Computed values

[DFT (r2SCAN)] tetragonal Be2LiNa2F7 (P-421m) (remark: signs depend on the cell's orientation): lattice contribution to the linear electro-optic coefficient r41 = 0.24 pm/V, lattice contribution to the linear electro-optic coefficient r63 = -0.05 pm/V
[r²SCAN with spin–orbit coupling] tetragonal ZnCdGe2As4 (I-4), electrons in the conduction band (remark: The undoped crystal's own electrons and holes change the coefficient by 10 μV/K or more up to 10¹⁸ per cm³ at 600 K and up to 10¹⁸ at 900 K, and the second set's often at heavier doping and lower temperature too. Those values hang on the gap, and on giving electrons and holes the same relaxation time. r2SCAN usually makes a gap too narrow. HSE06 gives these bands a gap of 0.69 eV): Seebeck coefficient α for a doping density of 1e+18/cm³ at 600 K = -164 μV/K, Seebeck coefficient α for a doping density of 1e+19/cm³ at 600 K = -77 μV/K
[hybrid DFT (HSE06)] AsPO4 (Pnma), As 3d5/2 core level: binding energy relative to the valence band maximum = 41.64 eV
[DFT (r2SCAN)] hexagonal Sn6SiO8 (P63mc): max. electronic part of the linear EO coefficient r = 1.20 pm/V
[r²SCAN with spin–orbit coupling] orthorhombic NiHfSi (Pnma), electrons in the conduction band (remark: The undoped crystal's own electrons and holes change the coefficient by 10 μV/K or more up to 10²¹ per cm³ at 300 K, up to 10²¹ at 600 K and up to 10²¹ at 900 K, and the second set's often at heavier doping and lower temperature too. Those values hang on the overlap, and on giving electrons and holes the same relaxation time. HSE06 gives these bands no gap): maximum PF/τ at room temperature = 19 ×10¹⁰ W/(m K² s), maximum PF/τ at 600 K = 37 ×10¹⁰ W/(m K² s), maximum PF/τ at 900 K = 37 ×10¹⁰ W/(m K² s)
[r²SCAN with spin–orbit coupling] orthorhombic germanium(II) telluride (GeTe) (Pnma) (remark: The undoped crystal's own electrons and holes change the coefficient by 10 μV/K or more up to 10¹⁹ per cm³ at 600 K and up to 10²⁰ at 900 K, and the second set's often at heavier doping and lower temperature too. Those values, of which some even have their sign reversed, hang on the gap, and on giving electrons and holes the same relaxation time. r2SCAN usually makes a gap too narrow. HSE06 gives these bands a gap of 0.48 eV): undoped c-axis Seebeck coefficient at room temperature = 514 μV/K, undoped c-axis Seebeck coefficient at 600 K = 326 μV/K, undoped c-axis Seebeck coefficient at 900 K = 245 μV/K
[r²SCAN with spin–orbit coupling] tetragonal CuAg2PS4 (I-4), electrons in the conduction band: Seebeck coefficient α for a doping density of 1e+18/cm³ at room temperature = -308 μV/K, Seebeck coefficient α for a doping density of 1e+19/cm³ at room temperature = -133 μV/K, Seebeck coefficient α for a doping density of 1e+20/cm³ at room temperature = -37 μV/K
[DFT (r2SCAN)] cubic Be22Tc (Fd-3m): high-frequency edge of the phonon DOS = 919 cm-1, mean vibrational frequency = 494 cm-1, Debye temperature Θ_D based on the mean phonon frequency ⟨ω⟩ = 948 K, largest phonon band gap = 0 cm-1, ZPE = 91.9 meV per atom, specific heat at constant volume at 298 K = 1.23 J/g·K